Calculated properties

(110) surface of germanium with every outermost atom terminated by a single fluorine atom, etch step (*Ge)GeF3 + *Ge-F → *Ge + *Ge + GeF4(g) (GeF4 leaving, with a neighbour's F; once the site has reacted with 2 F2), lateral cell size: 1.36 nm²
functional: r2SCAN+rVV10
remark: its k-points omit Γ, so the gap may be too wide
highest occupied level of the slab (before the step, relative to vacuum): -7.70 eV
lowest unoccupied level of the slab (before the step, relative to vacuum): -5.70 eV